| Formula | Symmetry | Case | Functional | Remark | Effective mass of electrons [mₑ] |
|---|---|---|---|---|---|
| monoclinic ordered Cd0.5Hg0.5S | Cm | +1% strain along [100], no Poisson relaxation | DFT-r2SCAN | - | 0.08 |
| In3AlO6 | R3 | - | WC | - | 0.18 |
| monoclinic ordered Ga0.75Al0.25N | Pm | - | DFT (LDA) | - | 0.21 |
| NaAgCl2 | R3m | - | WC | - | 0.39 |
| MoS2 (moly disulfide) | - | atomically thin sheet | BLYP | - | 0.46 |
| trigonal Be3Cd3S5Se | P3m1 | +2% strain along [0001], no Poisson relaxation | DFT-PBEsol | - | 0.22 |
| hexagonal ordered Hg0.5Zn0.5Se | P6_3mc | - | DFT-r2SCAN | doubtful: the gap is so narrow that the bands may be inverted | 0.03 |
| orthorhombic O13Pb4Sn2Ta2 | Imm2 | - | optB88-vdW | - | 0.36 |
| In5Al3N8 | C2/m | +0.5% biaxial strain in the (010) plane | DFT-r2SCAN | - | 0.17 |
| In3GaSe3S | P3m1 | -1.6% biaxial strain in the (0001) plane | PBE+D3(BJ) | - | 0.11 |
| trigonal ordered GaTe0.5Se0.5 | P3m1 | at p = 2 GPa | PBE+D3(BJ) | doubtful | 0.07 |
| monoclinic Ge6Si5Sn | Cm | - | DFT-PBE | doubtful | 0.10 |
| tetragonal LaLuMgO4 | I4mm | at p = 6 GPa | MS2 | - | 0.52 |
| tetragonal AlInN4Sc2 | P-4m2 | (001)-plane biaxial strain: +1.5%, cell clamped out of plane | DFT-r2SCAN | - | 0.31 |
| monoclinic GeO7SiY2 | Cm | -1.5% strain applied along the [001] axis | DFT-PBE | - | 0.49 |
| hexagonal CFKO3Sr | P-6m2 | +1.5% strain applied along the [0001] axis | DFT-PBEsol | - | 0.61 |